AgAuNiRhMg4 (space group P3m1, No. 156), 3 + 3 superlattice by DFT-r2SCAN -> theoretical density 7.381 g/cc, avg. NN distance r_NN 2.670 Å, unit cell dimension a 4.464 Å, lattice constant c 22.04 Å, average nearest-neighbor distance around Au (CN = 14) 2.954 Å, average nearest-neighbor distance around Ni (CN = 14) 2.893 Å
Ti2FeCoNi2GaAl (space group Pmm2), 1 + 1 superlattice by DFT-PBEsol -> theoretical density 7.285 g/cc, avg. NN distance r_NN 2.501 Å, unit cell dimension a 4.078 Å, length of lattice vector b 4.079 Å, lattice constant c 5.818 Å, average nearest-neighbor distance around Co (CN = 8) 2.504 Å